DFT results

compound & symmetry & functional & remark & electron effective mass m* [m0] \\
\hline
Ag1 As1 Na2 Se4 & I-4 & PBEsol & doubtful & 0.24 \\